α-quartz SiO2(10-10) with 7.6 vicinal silanols per nm², etch step (*O)3Si(OH) + HF(g) → (*O)3SiF + H2O(g) (HF replacing OH), 1.31 nm² slab model | HSE06-D3(BJ)//r²SCAN+rVV10 with a CCSD(T) cluster correction (remark: r2SCAN+rVV10 missed its lab check on barriers) | E_a (from the adsorbed state): 1.41 eV | transition-state energy relative to the separated reactants: 0.83 eV | reverse activation barrier with respect to the adsorbed final state: 1.56 eV
Si(111), with one F on each top Si atom, etch step (*Si)3SiF + FNO(g) → (*Si)2SiF2 + *Si(NO) (FNO breaking the Si-Si back bond), 1.15 nm² cell | RPBE//r²SCAN+rVV10 (remark: r2SCAN+rVV10 missed its lab check on barriers; a lower path may exist; a structure isn't fully relaxed; its electronic state is in doubt; the path was followed in a higher electronic state) | barrier height above an intermediate: 1.11 eV
2×1-reconstructed Si(001) with rebonded SB steps, otherwise H-terminated, reaction AsH3(g) → AsH2* + H* (dissociative adsorption) at two neighbouring rebonded atoms at a step's foot (bare Ge and bare Ge), lateral cell area of 4.73 nm² | r²SCAN+rVV10 (remark: this method missed its lab check on barriers) | E_a from the adsorbed state: 0.10 eV | transition-state energy relative to the separated reactants: -0.62 eV | reverse activation barrier E_a(rev): 1.56 eV